Calculated properties

With EAM (force field), we obtain for B20 AlPd a lowest optical phonon at the zone centre (negative if imaginary) of 48.30 cm⁻¹.

Calculations on trigonal Zn₇MgS₄Se₄ (#156) with PBEsol (remark: without LO-TO splitting) yield a highest zone-center phonon of 385 cm-1.